Simulation summary

## NaCrSSe [R3m, No. 160], (11-20) face, 5.5-Å-thick slab
DFT-PBE results
largest single-site spin moment (m_max): 2.795 μ_B

## Mo3TlTe3 [P63/m, No. 176], (0001) face, 4.6-Å-thick slab
DFT-PBEsol results
average nearest-neighbor distance: 2.740 Å
z_max − z_min of the slab's atomic positions: 2.473 Å
shortest interatomic distance d_min: 2.557 Å

## SnSe2O6 [P21/c, No. 14], N(O) (site 2 of 3), x_N = 4.17%
DFT-PBE results
net spin magnetization integrated over the cell: 1 μ_B
largest single-site spin moment (m_max): 0.883 μ_B

## Hf4C3N [Pm-3m, No. 221], Y(Hf) (next to 4 C and 2 N), x_Y = 12.5%
DFT (r2SCAN) results
a: 4.650 Å
average nearest-neighbor distance at the 6-coordinate dopant site: 2.388 Å
atomic volume change ΔΩ/Ω_0: 3.081 %

## Mg3ZnO4 [C2/m], N substituting for O (next to 5 Mg and 1 Zn), 12.5% N
RPBE results
net spin magnetization integrated over the cell: 1 μ_B
largest single-site spin moment (m_max): 0.215 μ_B

## chalcopyrite BeSnP2, (110) face, 9.5-Å-thick slab
DFT-PBEsol results
E_surf: 1.01 J m-2

## Sc3AlInN5 [Cm, No. 8]
DFT-PBEsol results
ΔE_f: -1.41 eV atom⁻¹

## B2 ScAg, Au(Ag), sublattice concentration 1/16
DFT-PBEsol results
substitution energy E_sub: -1.13 eV

## Cd2PI [P3m1, No. 156], (11-20) face, 8.7-Å-thick slab
PET-MAD-S 1.6 (machine-learned potential) results
E_surf: 0.27 J m-2

## Cs2CdHgBr6 [Fm-3m]
PET-OMat-S (machine-learned potential) results
remark: doubtful: the cell and its end members may not have kept one structure
mixing enthalpy with respect to Pm-3m CsCdBr3 and Pm-3m CsHgBr3: 5.054 meV per atom

## Zr3TiPt4Si4 [Pm], neutral Si-on-Pt antisite (site 1 of 4), 24-atom cell, from the pure elements
PET-MAD-S 1.6 (machine-learned potential) results
energy of formation: 1.88 eV

## Ba-122 (BaFe2As2), neutral V(Ba), 25-atom supercell, elemental reference states
DFT (LDA) results
remark: doubtful: it includes the strain energy of another functional's geometry
energy of formation: 3.38 eV